Relaxed structures from a DFT study of O on F's site next to interstitial F in CaF2 (Fm-3m)

They can include metastable forms, forms that only their symmetry keeps from distorting, and reference structures, such as a clean host or a free molecule. Many lattices were held, and may come from another functional. Learned potentials proposed many of the starting structures, and made any amorphous part.

A supercell with the defect (24 Ca, 48 F and 1 O atoms, charge -1, net moment 1 μB), relaxed in r2SCAN:
73
Lattice="2.7193 5.4386 8.1578 -5.4386 -2.7193 8.1578 10.8771 -2.7193 2.7193" pbc="T T T"
Ca 2.708 0.012 2.713
F -1.344 -1.363 4.093
F 1.352 -1.352 4.065
F 4.078 -1.351 4.066
F 6.789 -1.354 4.074
F 9.51 -1.349 4.091
F 1.367 1.348 4.092
F 4.076 1.356 4.087
Ca 8.181 -2.706 5.415
Ca 0.006 -0.006 5.447
Ca 5.428 -0.007 5.451
Ca 2.707 2.788 5.453
F -1.304 -1.36 6.809
F 1.381 -1.38 6.793
F 4.09 -1.355 6.795
F 9.526 -1.37 6.808
F 6.813 -1.346 6.786
F 1.357 1.302 6.809
F 4.076 1.351 6.799
F 6.793 1.364 6.791
Ca 0.012 -2.735 8.149
Ca 2.735 -0.011 8.149
Ca 5.447 -2.829 8.153
Ca -2.695 0.027 8.191
Ca 8.161 -0.003 8.151
Ca -0.027 2.695 8.191
Ca 5.451 2.707 8.172
F 1.333 -4.071 9.522
O 4.046 -4.044 9.545
F -4.082 -1.362 9.528
F -1.347 -1.361 9.529
F 1.357 -1.359 9.515
F 9.517 -1.358 9.529
F 4.075 -1.328 9.521
F 6.797 -1.349 9.507
F 1.363 1.349 9.529
F 4.077 1.367 9.518
F 6.802 1.357 9.498
F 9.504 1.358 9.507
F 1.359 4.078 9.53
F 4.08 4.08 9.524
F 6.789 4.078 9.518
F 6.964 -4.003 9.592
F 12.164 1.197 9.598
F -1.362 1.36 9.555
Ca 2.705 -2.704 10.881
Ca 0.01 -0.01 10.89
Ca 5.447 -0.01 10.864
Ca 2.708 2.73 10.871
Ca 8.168 2.712 10.864
F 1.363 -1.361 12.242
F 4.072 -1.353 12.232
F 6.802 -1.346 12.23
F -1.319 1.32 12.213
F 1.36 1.36 12.244
F 4.072 1.364 12.225
F 6.794 1.361 12.177
F 9.506 1.36 12.228
Ca 5.426 -2.741 13.574
Ca 2.727 0.011 13.609
Ca -0.068 2.732 13.609
Ca 5.421 2.737 13.557
Ca 8.144 0.014 13.683
F 6.727 1.436 14.793
F 4.067 -1.371 14.944
F 6.745 -1.441 14.883
F 9.599 1.409 14.878
F -1.283 1.281 15.006
F 4.074 1.346 14.955
F 1.371 1.366 14.956
Ca 5.549 -0.007 16.312
F 8.012 0.146 16.46
Ca 8.163 -0.004 18.914

A supercell with the defect (24 Ca, 48 F and 1 O atoms, charge -1, net moment 1 μB), relaxed in HSE06:
73
Lattice="2.7193 5.4386 8.1578 -5.4386 -2.7193 8.1578 10.8771 -2.7193 2.7193" pbc="T T T"
Ca 2.709 0.011 2.714
F -1.343 -1.366 4.094
F 1.354 -1.354 4.066
F 4.076 -1.352 4.067
F 6.788 -1.35 4.075
F 9.505 -1.345 4.088
F 1.366 1.343 4.094
F 4.078 1.356 4.088
Ca 8.182 -2.705 5.415
Ca 0.008 -0.007 5.448
Ca 5.427 -0.007 5.453
Ca 2.708 2.788 5.452
F -1.298 -1.358 6.811
F 1.385 -1.384 6.793
F 4.094 -1.355 6.797
F 9.528 -1.371 6.808
F 6.812 -1.346 6.786
F 1.36 1.299 6.81
F 4.074 1.348 6.8
F 6.793 1.364 6.79
Ca 0.012 -2.735 8.149
Ca 2.736 -0.012 8.149
Ca 5.448 -2.831 8.152
Ca -2.694 0.028 8.191
Ca 8.16 -0.002 8.15
Ca -0.028 2.695 8.191
Ca 5.451 2.708 8.173
F 1.332 -4.069 9.525
O 4.044 -4.043 9.546
F -4.081 -1.362 9.53
F -1.349 -1.361 9.53
F 1.356 -1.356 9.517
F 9.516 -1.357 9.529
F 4.07 -1.332 9.524
F 6.797 -1.344 9.505
F 1.362 1.349 9.53
F 4.079 1.368 9.519
F 6.801 1.359 9.495
F 9.504 1.362 9.505
F 1.362 4.083 9.531
F 4.08 4.08 9.524
F 6.791 4.08 9.518
F 6.966 -4 9.595
F 12.16 1.192 9.597
F -1.361 1.361 9.554
Ca 2.698 -2.697 10.887
Ca 0.01 -0.009 10.89
Ca 5.446 -0.009 10.863
Ca 2.709 2.731 10.871
Ca 8.168 2.712 10.863
F 1.36 -1.359 12.243
F 4.071 -1.349 12.232
F 6.799 -1.347 12.227
F -1.316 1.316 12.209
F 1.364 1.361 12.245
F 4.071 1.363 12.226
F 6.796 1.362 12.173
F 9.505 1.358 12.227
Ca 5.425 -2.743 13.572
Ca 2.727 0.012 13.611
Ca -0.068 2.731 13.609
Ca 5.422 2.736 13.556
Ca 8.144 0.013 13.686
F 6.722 1.435 14.789
F 4.065 -1.373 14.943
F 6.746 -1.445 14.878
F 9.602 1.412 14.877
F -1.28 1.281 15.006
F 4.073 1.346 14.956
F 1.371 1.365 14.957
Ca 5.551 -0.009 16.31
F 8.012 0.145 16.458
Ca 8.164 -0.005 18.91

A supercell with the defect (24 Ca, 48 F and 1 O atoms, charge -1, net moment 1 μB), relaxed in PBEsol:
73
Lattice="2.7193 5.4386 8.1578 -5.4386 -2.7193 8.1578 10.8771 -2.7193 2.7193" pbc="T T T"
Ca 2.708 0.011 2.71
F -1.345 -1.368 4.094
F 1.352 -1.351 4.064
F 4.076 -1.351 4.065
F 6.792 -1.359 4.071
F 9.51 -1.351 4.1
F 1.368 1.346 4.094
F 4.08 1.359 4.087
Ca 8.177 -2.708 5.421
Ca 0.008 -0.008 5.448
Ca 5.433 -0.01 5.449
Ca 2.706 2.771 5.455
F -1.295 -1.358 6.81
F 1.386 -1.385 6.79
F 4.093 -1.354 6.794
F 9.53 -1.372 6.812
F 6.815 -1.345 6.784
F 1.359 1.295 6.81
F 4.074 1.349 6.798
F 6.792 1.366 6.788
Ca 0.014 -2.735 8.148
Ca 2.735 -0.014 8.148
Ca 5.436 -2.827 8.164
Ca -2.694 0.027 8.191
Ca 8.16 -0.002 8.151
Ca -0.026 2.695 8.191
Ca 5.446 2.712 8.168
F 1.327 -4.074 9.519
O 4.05 -4.05 9.539
F -4.079 -1.356 9.533
F -1.348 -1.361 9.53
F 1.359 -1.359 9.514
F 9.517 -1.358 9.531
F 4.075 -1.327 9.519
F 6.798 -1.347 9.509
F 1.362 1.349 9.529
F 4.078 1.37 9.515
F 6.8 1.359 9.491
F 9.505 1.36 9.509
F 1.356 4.08 9.533
F 4.078 4.08 9.524
F 6.789 4.08 9.515
F 6.972 -4.007 9.595
F 12.165 1.186 9.594
F -1.358 1.359 9.559
Ca 2.718 -2.718 10.87
Ca 0.011 -0.01 10.893
Ca 5.447 -0.009 10.86
Ca 2.709 2.731 10.868
Ca 8.167 2.712 10.86
F 1.367 -1.366 12.237
F 4.079 -1.352 12.229
F 6.803 -1.344 12.229
F -1.331 1.331 12.224
F 1.361 1.358 12.244
F 4.07 1.364 12.223
F 6.795 1.364 12.167
F 9.503 1.355 12.229
Ca 5.428 -2.737 13.579
Ca 2.73 0.006 13.607
Ca -0.052 2.733 13.613
Ca 5.423 2.736 13.555
Ca 8.143 0.015 13.668
F 6.726 1.431 14.781
F 4.065 -1.375 14.942
F 6.755 -1.435 14.888
F 9.593 1.404 14.888
F -1.291 1.29 14.999
F 4.073 1.346 14.952
F 1.37 1.365 14.955
Ca 5.547 0.003 16.322
F 7.981 0.177 16.49
Ca 8.15 0.008 18.918

A supercell with the defect (24 Ca, 48 F and 1 O atoms, charge -1, net moment 1 μB), relaxed in RPBE:
73
Lattice="2.7193 5.4386 8.1578 -5.4386 -2.7193 8.1578 10.8771 -2.7193 2.7193" pbc="T T T"
Ca 2.708 0.012 2.712
F -1.344 -1.367 4.096
F 1.352 -1.351 4.064
F 4.077 -1.352 4.065
F 6.792 -1.356 4.071
F 9.511 -1.352 4.089
F 1.367 1.345 4.096
F 4.078 1.357 4.089
Ca 8.179 -2.705 5.417
Ca 0.007 -0.006 5.448
Ca 5.431 -0.008 5.45
Ca 2.705 2.777 5.455
F -1.298 -1.357 6.811
F 1.385 -1.384 6.792
F 4.094 -1.354 6.796
F 9.528 -1.37 6.809
F 6.811 -1.344 6.786
F 1.358 1.299 6.811
F 4.073 1.348 6.798
F 6.792 1.367 6.789
Ca 0.013 -2.734 8.149
Ca 2.735 -0.012 8.149
Ca 5.439 -2.818 8.161
Ca -2.693 0.03 8.194
Ca 8.16 -0.002 8.15
Ca -0.03 2.694 8.194
Ca 5.449 2.709 8.173
F 1.332 -4.075 9.518
O 4.052 -4.051 9.537
F -4.082 -1.359 9.533
F -1.347 -1.362 9.53
F 1.36 -1.359 9.513
F 9.515 -1.357 9.529
F 4.076 -1.331 9.518
F 6.797 -1.346 9.505
F 1.362 1.348 9.53
F 4.077 1.368 9.518
F 6.8 1.358 9.495
F 9.503 1.362 9.506
F 1.359 4.082 9.533
F 4.077 4.082 9.526
F 6.79 4.081 9.517
F 6.969 -4 9.599
F 12.158 1.19 9.6
F -1.361 1.362 9.56
Ca 2.715 -2.714 10.871
Ca 0.013 -0.012 10.892
Ca 5.446 -0.009 10.863
Ca 2.708 2.731 10.87
Ca 8.167 2.712 10.863
F 1.366 -1.365 12.239
F 4.076 -1.353 12.229
F 6.802 -1.344 12.227
F -1.32 1.321 12.216
F 1.363 1.361 12.246
F 4.071 1.362 12.223
F 6.796 1.362 12.172
F 9.502 1.357 12.228
Ca 5.425 -2.74 13.575
Ca 2.728 0.008 13.608
Ca -0.057 2.734 13.613
Ca 5.42 2.738 13.554
Ca 8.142 0.016 13.675
F 6.721 1.437 14.786
F 4.064 -1.372 14.944
F 6.744 -1.443 14.879
F 9.601 1.414 14.879
F -1.283 1.283 15.009
F 4.073 1.345 14.955
F 1.371 1.367 14.955
Ca 5.538 0 16.319
F 8.013 0.145 16.459
Ca 8.154 0.004 18.925
